Simulation summary

With rev-vdW-DF2, we obtain for Ir(hfac)(CO)2 adsorbed on Ir(211) precovered with 4.4 Al per nm² (1.82 nm² cell, hfac: hexafluoroacetylacetonate) (remark: it may split as it lands) a net Bader charge on the adsorbate of -2.21 e, a work function change on adsorption of 0.39 eV and a highest harmonic wavenumber of the adsorbate of 3104 cm-1.
With rev-vdW-DF2, we obtain for HCO on Ru(0001) with 5.9 preadsorbed Cl atoms per nm² (slab cell with a surface area of 1.02 nm²) a net Bader charge on the adsorbate of -0.50 e, a work function change on adsorption of 0.07 eV and a highest harmonic wavenumber of the adsorbate of 2874 cm-1.
With rev-vdW-DF2, we obtain for NH3(ads) on NH-precovered Rh(211) with a NH areal density of 9.4 × 10^14 cm⁻² (slab cell with a surface area of 1.07 nm²) a net Bader charge on the adsorbate of 0.02 e, a work function change on adsorption of -0.27 eV and a highest harmonic wavenumber of the adsorbate of 3470 cm-1.